{"compound": "beta-Ga2O3", "space_group": "C2/m", "system": "Nb on Ga's site, octahedral Ga site, charge +1, 1 unpaired electron", "method": "HSE06", "on-site IFC of Nb (softest axis) [eV/Å²]": 21.8, "Nb self-force constant in the principal direction of intermediate stiffness [eV/Å²]": 26.3, "on-site force constant of Nb along the stiffest direction [eV/Å²]": 33.6}
{"compound": "Hf(NMe2)4 adsorbed on bare amorphous HfO2", "system": "coverage 0.84 per nm², intact", "method": "HSE06-D3//r2SCAN+rVV10", "remark": "not checked against measurements; one small patch, and a learned potential made the glass", "adsorption energy, negative when adsorption is favourable [eV]": -3.98}
{"compound": "hydroxylated α-Al₂O₃(0001) termination with 15.3 μ-OH/nm²", "system": "Al atom (bonded to 3 C, and to O of the surface) of intact adsorbed Al(iBu)3, at a coverage of 0.73/nm²", "method": "r2SCAN on r2SCAN+rVV10 geometries", "ground-state Bader charge of Al [e]": 2.31, "Bader charge on Al in the core-hole state, including the charge of the hole [e]": 2.33, "screening electrons gained by the adsorbate with the core hole (Bader count, which overstates charge transfer)": 0.16}
{"compound": "4H-SiC", "system": "complex of Ga at the Si position and Ga at the Si position, 4H polytype, charge -1, spin 1/2, on the hexagonal site of Si and the hexagonal site of Si, about Cs symmetry, nucleus: Si with 4 C at 1.83 to 1.89 Å, 1.83 Å from the atom with the most spin", "method": "DD-PBE0 on HSE06 geometries", "remark": "the isotropic part lacks core polarization", "²⁹Si a_iso [MHz]": 16.8, "axial spin-dipolar term b of the ²⁹Si A-tensor (A∥ = a_iso + 2b) [MHz]": -0.13}
{"compound": "amorphous SiO2 with 1.4 free OH per nm²", "system": "etch step (*O)2SiF2 + Cl2(g) → (*O)SiClF2 + *OCl (Cl2 breaking the Si-O back bond; once the site has reacted with 1 HF), at the Si that starts bonded to F at 1.58, F at 1.58, O at 1.59 and O at 1.61 Å, whose 1.61 Å bond breaks, 1.45 nm² cell", "method": "r2SCAN+rVV10", "remark": "one patch of a glass that a learned potential made; one site of one small amorphous model; other bonds change too; the surface is metastable, as it has a lower form", "ΔE_ZPE, adsorbed reactant to TS [eV]": -0.02, "zero-point energy correction to the TS energy with respect to the isolated reactants [eV]": 0.00, "zero-point energy correction to the reaction energy relative to the separated reactants [eV]": 0.00}
{"compound": "Mo", "space_group": "Im3̄m, cubic", "system": "Ni_Mo-O_i pair, 108-site supercell, pair distance 1.95 Å, no shared host neighbors, O coordinated to 5 Mo", "method": "PBEsol on rescaled r2SCAN geometries", "remark": "not checked against measurements; the interaction reaches far, so further shells and periodic images may matter", "pair binding energy (positive when binding is favorable) [eV]": 1.162}
{"compound": "nitrogen vacancy near the Al₂O₃/GaN(0001) interface", "system": "3.5 Å into the GaN from interface 2, the N face, (000-1), of GaN against Al2O3, total charge +2, reaction: H in the N vacancy → the vacancy + H on a nearby anion", "method": "HISS + transition-state theory with a kT/h prefactor", "remark": "one path at one site in one model; not checked against measurements", "common logarithm of the forward rate coefficient in s⁻¹, with zero-point correction, at 125 °C": -21.7, "common logarithm of the forward rate coefficient in s⁻¹, with zero-point correction, at 400 °C": -7.3, "common logarithm of the zero-point-corrected back-reaction rate in s⁻¹ at 125 °C": -4.2, "common logarithm of the zero-point-corrected back-reaction rate in s⁻¹ at 400 °C": 3.0}
{"compound": "ZrSiO₄ glass", "system": "reaction Si-O + H2 → Si-H + H-O of one molecule with one Si-O bond, one site chosen for a low-lying TS, bond length 1.61 Å, attacked Si neighbors: 4 O, leaving O neighbors: 1 Si + 1 Zr, Si–O–Zr angle: 126°", "method": "transition-state theory on r2SCAN+rVV10", "remark": "not checked against measurements; a learned potential made the glass; other bonds change too; may be several orders of magnitude too high; the search is unsure in glasses with a metal; rough, as the saddle's unstable mode wasn't resolved; the attacked bond doesn't fully break; no tunnelling or back reaction", "decadic logarithm of the rate coefficient in s⁻¹ for a molecule in the site neighbouring the bond at 25 °C": -13.2, "log10 of the rate in s⁻¹, normalized per bond, at the equilibrium gas loading for 1 bar and 25 °C": -18.7}
{"compound": "near-surface C diffusion into the Sc-terminated ScSi(010) slab", "system": "lattice constants c < a < b, 1.7 C atoms/nm², from the most stable on-surface site down to the most stable site within 2.15 Å of the surface", "method": "RPBE on rescaled rev-vdW-DF2 geometries", "remark": "not checked against measurements; run without spin, though it may be magnetic", "overall energy barrier without zero-point correction [eV]": 0.77}
{"compound": "aqueous conversion of [Cd(SO4)(OH)(H2O)3]⁻ (distorted trigonal bipyramidal, singlet, ligand bound by 1 sulfuryl O) to [Cd(SO4)(OH)(H2O)2]⁻ (tetrahedral, singlet, ligand bound by 1 sulfuryl O)", "system": "balanced by liquid water; ligand, in any protonation state: sulfate", "method": "LC-ωPBE-D3(BJ)/SMD//B3LYP-D4 with no outer waters", "remark": "not checked against measurements", "standard Gibbs free energy change at 25 °C [kJ/mol]": -1.8}
{"compound": "amorphous oxide with a metal composition of In:Ga:Zn = 2:3:1", "system": "Ga atom (neighbours O at 1.83, 1.90, 1.90, 1.98 and 2.02 Å; nearest metal Ga at 2.77 Å; 2.55 Å from the defect) at interstitial H (charge +1; as a hydroxyl; nearest metals Ga at 2.5 Å, Ga at 2.6 Å, Ga at 2.6 Å, Zn at 2.7 Å and In at 2.8 Å)", "method": "r2SCAN ΔSCF", "remark": "not checked against measurements; a learned potential made the glass; without the cell's charged background, about 0.2 eV higher per unit of positive charge", "ΔBE(Ga 2p) relative to the Ga mean in the defect-free film [eV]": -0.20}
{"compound": "m-ZrO₂", "system": "complex of Al at the Zr position and N at the O position, charge -1, spin 1/2, on the O site with 3 Zr at a mean 2.09 Å, about C1 symmetry, nucleus: O with 4 Zr at 2.13 to 2.31 Å, 3.07 Å from the atom with the most spin", "method": "r2SCAN on HSE06 geometries", "remark": "this charge is never the stable one; in a test radical the isotropic part was over 25% off the all-electron value", "¹⁷O Fermi contact term [MHz]": -5.10, "anisotropic part b of the ¹⁷O hyperfine interaction (A∥ = a_iso + 2b) [MHz]": -2.20}
{"compound": "AlF₂ adsorbate on Ni₂Al₃(101̄1), Al-terminated", "method": "RPBE//rev-vdW-DF2", "remark": "the same calculation in rev-vdW-DF2 missed its lab check", "energy of formation from Al(s), HF(g) and H₂(g) [eV]": -3.40}
{"compound": "GaN", "system": "complex of Mn at the Ga position and a N vacancy defect, charge +2, spin 3/2, about Cs symmetry, nucleus: Ga with 4 N at 1.94 to 1.98 Å, 3.27 Å from the atom with the most spin", "method": "r2SCAN on HSE06 geometries", "remark": "may be spin-contaminated", "C_Q(⁶⁹Ga) [MHz]": 7.31, "spin density integrated over the atom's Voronoi cell [electrons]": 0.009}
{"compound": "amorphous Si₃N₄ functionalized with NH₂ (4.3/nm²) and NH (4.3/nm²)", "system": "etch step (*N)2SiF2 + HF(g) + NH3(g) → (*N)SiF3 + *NH + NH3(g) (HF breaking the Si-N back bond, with NH3 as the proton's relay; once the site has reacted with 1 HF), central Si with r(Si–F) = 1.59, 1.60 Å and r(Si–N) = 1.71, 1.73 Å before reaction, scissile bond 1.71 Å, A_cell = 1.16 nm²", "method": "transition-state theory on r2SCAN+rVV10", "remark": "this method missed its lab check on barriers; a lower path may exist; its edge-sharing tetrahedra may be unusually reactive; one patch of a glass that a learned potential made; one site of one small amorphous model; the surface is metastable, as it has a lower form", "log₁₀ of the surface reaction rate constant k (s⁻¹) from the adsorbed state at 25 °C": -3.8, "log₁₀ of the surface reaction rate constant k (s⁻¹) from the adsorbed state at 250 °C": 3.2, "log₁₀ of the surface reaction rate constant k (s⁻¹) from the adsorbed state at 600 °C": 7.0}
{"compound": "2H-MoTe2 (P63/mmc) with Sb on 1% of the Te sites (2.6×10²⁰ cm⁻³)", "system": "bulk layered crystal, periodic array of neutral dopants, at the undoped r2SCAN+rVV10 lattice, no spin-orbit coupling", "method": "LAK on r2SCAN+rVV10 geometries", "remark": "not checked against measurements", "energy of the conduction valley at K relative to the band edge in the undoped host [eV]": 0.171, "change upon doping in the energy offset of the K conduction valley from the CBM [eV]": 0.000, "energy separation of the K valence valley below the VBM in the pristine host [eV]": 0.025, "shift on doping of the K hole-valley depth below the valence band maximum [eV]": 0.010}
{"compound": "SiO₂ on Si(001), model 3", "system": "Si dangling bond (backed by three Si, a model of the Pb1 centre) near the interface, 1.0 Å into the Si from interface 1, total charge 0, reaction: Si-H → H in one of that atom's back bonds", "method": "RPBE", "remark": "one path at one site in one model; the same calculation in HSE06 missed its lab check", "E_a,fwd [eV]": 1.80, "reverse barrier [eV]": 0.03, "energy change of the reaction (products minus reactants) [eV]": 1.78}
{"compound": "reaction chd* → cyclo[CH2CHCHCHCHCH]* + H* on Rh(111) precovered with 2.5 Me-amd per nm²", "system": "1.57 nm² cell, Me-amd: N,N'-dimethylacetamidinate, chd: 1,3-cyclohexadiene", "method": "harmonic transition-state theory on optB88-vdW//rev-vdW-DF2", "remark": "the same calculation in rev-vdW-DF2 missed its lab check on clean surfaces' barriers; any barrier to entering the layer is left out; may be too fast, as any rise to the separated fragments isn't counted", "log10 of the probability of reaction per impinging gas molecule at 300 °C, provided the layer does not block it": 0.0}
{"compound": "amorphous oxide with a metal composition of In:Ga:Zn = 5:1:3", "system": "H atom (neighbours Zn at 1.63 Å (which has 3 O), Zn at 1.77 Å (4 O); nearest O at 2.71 and 2.71 Å) at an O vacancy holding one H (charge 0; as H on metal; the missing O was bonded to 2 In and 2 Zn; nearest metals Zn at 2.0 Å, In at 2.1 Å, In at 2.1 Å, Zn at 3.2 Å and Zn at 3.5 Å)", "method": "r2SCAN", "remark": "a learned potential made the glass; it may ionize in a larger cell; this form is never the stable one in HSE06", "s-like net spin within the atom's PAW radius [electrons]": 0.017}
{"compound": "gaseous SnCl2(py)", "system": "name: dichloro(pyridine)tin", "method": "binary-encounter-Bethe (BEB) theory on G0W0 levels//ωB97X-D3(BJ)", "remark": "not checked against measurements", "total cross section for ionization by electron impact at 70 eV [Å²]": 24.6, "total cross section for ionization by electron impact at 100 eV [Å²]": 23.5, "total cross section for ionization by electron impact at 200 eV [Å²]": 18.1, "total cross section for ionization by electron impact at 500 eV [Å²]": 10.4, "total cross section for ionization by electron impact at 1000 eV [Å²]": 6.22}
{"compound": "the reaction SiH4* → SiH3* + H* on Si-terminated tetragonal MoSi2(112) precovered with 4.8 Cl per nm²", "system": "1.24 nm² cell", "method": "harmonic transition-state theory on r2SCAN+rVV10//rev-vdW-DF2", "remark": "the same calculation in rev-vdW-DF2 missed its lab check on clean surfaces' barriers; the saddle has no imaginary mode on a rigid slab", "log10 of the forward rate coefficient in s⁻¹ at 200 °C": 9.9, "log10 of the forward rate coefficient in s⁻¹ at 300 °C": 10.0, "log10 of the forward rate coefficient in s⁻¹ at 400 °C": 10.1}
{"compound": "ordered In₀.₂₅Al₀.₇₅P", "space_group": "P4̄3m, cubic", "system": "Sn at the P position, chemically ordered alloy", "method": "HSE06", "nearest-neighbour distance d_NN of Sn (neighbour: Al), charge -1 [Å]": 2.54, "tin displacement from the lattice site in the -1 charge state [Å]": 0.05}
{"compound": "the aqueous equilibrium [B(OH)4]⁻ + C6H8O7 ⇌ [B(C6H5O7)(OH)]⁻ + 3 H2O", "system": "ligand, in any protonation state: citrate", "method": "ωB97M-V/SMD//B3LYP-D4 with no outer waters", "remark": "not checked against measurements, and ωB97M-V/SMD's mean absolute error on binding constants is 9.3 log units", "log10 equilibrium constant (25 °C)": 15.1, "standard Gibbs energy of reaction (Δ_rG°) at 25 °C [kJ/mol]": -86.3}
{"compound": "the reaction CHCHCCH* → C2H2* + CHC* on Al-terminated NiAl(100)", "method": "optB88-vdW//rev-vdW-DF2", "remark": "not checked against measurements", "reaction energy relative to isolated adsorbed species, without coadsorbate interactions [eV]": 0.12}